Simulation summary

When Ac$_{4}$F$_{2}$O$_{2}$Se$_{3}$ in No. 164 is calculated with r2SCAN, the electron effective mass is 0.63 electron masses.
When La$_{3}$MgNi$_{3}$ in No. 63 is calculated with r2SCAN, the mean Bader basin volume (La) is 24.9 Å³, the mean Bader basin volume (Mg) is 9.5 Å³ and the mean Bader basin volume (Ni) is 23.9 Å³.
We ran r2SCAN+rVV10 on C$_{5}$H$_{4}$INO in No. 33 and found that its electron density of states mass is 9.8 m_e, its effective density of conduction states at 300 K is 7.7e+20 per cm³, its distance to the next conduction band is 0.00 eV, its hole mass is 11 m_e, its hole density of states mass is 11 m_e and its effective density of valence states at 300 K is 9.4e+20 per cm³.
When BaGa$_{2}$Te$_{4}$ in No. 97 is calculated with r2SCAN+rVV10, the bulk over shear modulus is 1.62, the longitudinal sound speed is 3.02 km/s, the transverse sound speed is 1.76 km/s, the mean sound speed is 1.95 km/s, the Debye temperature is 178 K and the minimum lattice thermal conductivity is 0.34 W/(m K).
We ran r2SCAN on EuSnZn in No. 62 and found that its elastic constant (C44) is 44.8 GPa, its elastic constant (C55) is 42.4 GPa and its elastic constant (C66) is 40.4 GPa.
When Ba$_{2}$In$_{3}$Sr$_{2}$ in No. 166 is calculated with r2SCAN, the states at the Fermi level per eV per atom of its element (Ba 5d) is 0.47, the states at the Fermi level per eV per atom of its element (Sr 4d) is 0.27, the states at the Fermi level per eV per atom of its element (In 5s) is 0.018 and the states at the Fermi level per eV per atom of its element (In 5p) is 0.56.
We ran r2SCAN on IrSrTi in No. 129 and found that its field gradient Vzz (Sr) is 1.07 ×10²¹ V/m², its field gradient's asymmetry (Sr) is 0.00, its quadrupole coupling size (Sr) is 7.92 MHz, its highest NQR line (Sr) is 1.32 MHz, its field gradient Vzz (Ti) is 2.75 ×10²¹ V/m² and its field gradient's asymmetry (Ti) is 0.00.
When Pd$_{6}$Si$_{6}$Sr in No. 72 is calculated with r2SCAN, the field gradient Vzz (Sr) is 3.38 ×10²¹ V/m², the field gradient's asymmetry (Sr) is 0.71, the quadrupole coupling size (Sr) is 24.9 MHz and the highest NQR line (Sr) is 3.98 MHz.
We ran r2SCAN+U on Mn5O8 in C2/m and found that its hole mass (at 11° from the normal to the bc plane) is 1.5 m_e, its hole mass (along b) is 2.8 m_e and its hole mass (at 11° from c) is 6.7 m_e.
When As$_{2}$Sc$_{7}$Te$_{2}$ in No. 44 is calculated with r2SCAN, the magnetic moment is 0.00 μB per atom.
When TiNiIrZn in I-4m2 is calculated with r2SCAN, the shear modulus is 79.7 GPa, the Young's modulus is 212 GPa, the Poisson ratio is 0.33, the density is 11.4 g/cm³, the hydrostatic bulk modulus is 209 GPa and the universal anisotropy index is 1.5.
When CoFeInNb in No. 216 is calculated with r2SCAN, the electrons per atom (filled shells, In 5s) is 1.1, the band centre from the Fermi level (filled shells, In 5s) is -7.19 eV, the electrons per atom (filled shells, In 5p) is 2.6 and the band centre from the Fermi level (filled shells, In 5p) is -3.50 eV.
When C2H5ClZn in Pbca is calculated with r2SCAN+rVV10, the gap slope with pressure is 40.5 meV/GPa, the calculated gap slope with log volume is -0.51 eV, the calculated least direct gap slope with log volume is -1.35 eV and the hydrostatic bulk modulus is 12.5 GPa.
We ran r2SCAN+U on Al$_{2}$O$_{15}$Ti$_{7}$ in No. 2 and found that its shear modulus is 94.4 GPa, its Young's modulus is 247 GPa, its Poisson ratio is 0.31, its density is 4.13 g/cm³, its hydrostatic bulk modulus is 212 GPa and its universal anisotropy index is 0.36.
When infinite-layer FeO$_{2}$Sr is calculated with GW (G0W0@r2SCAN), the calculated band gap is 0.97 eV.
We ran r2SCAN+rVV10 on Sr4RhCuZn2 in P-6m2 and found that its shear modulus is 9.7 GPa, its Young's modulus is 26.0 GPa, its Poisson ratio is 0.34, its density is 4.19 g/cm³, its hydrostatic bulk modulus is 24.6 GPa and its universal anisotropy index is 1.6.